DFT results

| Crystal | Space group | Functional | Formation energy [eV per atom] |
|---|---|---|---|
| Pd2AgAu | R3m, #160 | r²SCAN | 0.0 |
| SrZnSn | P63/mmc, #194 | r²SCAN | -0.6 |